{"compound": "InSbO4", "space_group": "No. 12", "method": "r2SCAN", "volume [Å³/atom]": 14.2}
{"compound": "HfV3P2", "space_group": "No. 107", "method": "PBEsol", "remark": "without LO-TO splitting", "highest zone-center phonon frequency [cm-1]": 425}
{"compound": "MgGa2SnN4", "space_group": "No. 121", "method": "PET-OMAD-S (machine-learned potential)", "remark": "without LO-TO splitting", "highest zone-center phonon frequency [cm-1]": 641}
{"compound": "RbK2ScCl6", "space_group": "R-3", "system": "+1.5% uniaxial strain along [11-20]", "method": "r2SCAN", "remark": "without LO-TO splitting", "highest zone-center phonon frequency [cm-1]": 284}
{"compound": "HfTiZnGa", "space_group": "No. 119", "method": "PBEsol", "elastic constant C13 [GPa]": 105.1, "elastic constant C33 [GPa]": 168.8, "elastic constant C44 [GPa]": 99.67, "Drude plasma energy (mean over directions) [eV]": 3.722, "Drude plasma energy (in the basal plane) [eV]": 4.209, "Drude plasma energy (along c) [eV]": 2.478}
{"compound": "Zr2As", "space_group": "No. 139", "method": "PBEsol", "elastic constant C33 [GPa]": 258.9, "elastic constant C44 [GPa]": 50.07, "Poisson's ratio (Hill average)": 0.323, "longitudinal speed of sound in a polycrystal [km/s]": 5.271, "transverse speed of sound in a polycrystal [km/s]": 2.695, "elastic Debye temperature [K]": 336.2}
{"compound": "MgGa2Te2Se2", "space_group": "No. 5", "method": "SevenNet-0 (machine-learned potential)", "shear modulus (Hill average) [GPa]": 11.67, "Young's modulus (Hill average) [GPa]": 30.60, "highest zone-centre vibration of the computed cell [cm⁻¹]": 245.7, "energy of mixing from MgGa2Te4 and MgGa2Se4 in the I-4 structure [meV/atom]": 0.094, "Poisson's ratio (Hill average)": 0.311, "longitudinal speed of sound in a polycrystal [km/s]": 3.018}
{"compound": "V4NbB4", "space_group": "I4/m", "method": "r2SCAN", "remark": "without LO-TO splitting", "highest zone-center phonon frequency [cm-1]": 677}
{"compound": "Ti2WB6", "space_group": "No. 166", "method": "PET-OMat-S (machine-learned potential)", "remark": "without LO-TO splitting", "highest zone-center phonon frequency [cm-1]": 883}
{"compound": "AcSBr", "space_group": "No. 129", "system": "-2.4% axial strain in the [001] direction", "method": "r2SCAN", "mean transverse strain [%]": 0.510}
{"compound": "HfNbCu", "space_group": "No. 129", "method": "HSE06", "volume [Å³/atom]": 17.4}
{"compound": "Fe4Ni5", "space_group": "No. 139", "method": "v2-sregTM", "net magnetic moment [μB/atom]": 1.61}
{"compound": "InB4P5", "space_group": "No. 160", "method": "r2SCAN", "volume [Å³/atom]": 14.3}
{"compound": "YRhGe3", "space_group": "I4mm", "method": "HSE06", "volume [Å³/atom]": 18.7}
{"compound": "Rb2NaLuF6", "space_group": "No. 87", "method": "PBEsol", "remark": "doubtful: two programs disagree under PBEsol", "hole mass (harmonic mean over directions) [m_e]": 7.435}
{"compound": "CaAg2La", "space_group": "No. 225", "method": "LDA", "density of states within about 0.2 eV of the Fermi level [states/eV per atom]": 0.718, "mean Fermi velocity [10⁵ m/s]": 4.465}
{"compound": "Zn6SeSTe4", "space_group": "No. 23", "system": "(010) in-plane biaxial strain of -1.6%", "method": "MS-PBEl", "calculated smallest direct gap [eV]": 0.632}
{"compound": "NbNi2", "space_group": "No. 71", "method": "r2SCAN", "transverse speed of sound in a polycrystal [km/s]": 2.088, "elastic Debye temperature [K]": 299.5}
{"compound": "TeO3", "space_group": "R-3c", "system": "-3% biaxial strain in the (11-20) plane", "method": "optB88-vdW", "calculated smallest direct gap [eV]": 0.867}
{"compound": "Ba4LiAg3P4", "space_group": "No. 44", "method": "PBEsol", "volume [Å³/atom]": 24.9}
{"compound": "PdNi2Al", "space_group": "No. 123", "method": "rMS-RPBEl", "net magnetic moment [μB/atom]": 0.22}
{"compound": "Y2ZnGeO6", "space_group": "No. 146", "method": "r2SCAN", "calculated smallest direct gap [eV]": 4.256}
{"compound": "CsBeP", "space_group": "P63/mmc", "method": "PET-OMAD-S (machine-learned potential)", "volume [Å³/atom]": 23.3}
{"compound": "MgPdZn2", "space_group": "I4/mmm", "method": "PET-MAD-S 1.6 (machine-learned potential)", "lowest optical phonon at the zone centre (negative if imaginary) [cm⁻¹]": 114.9}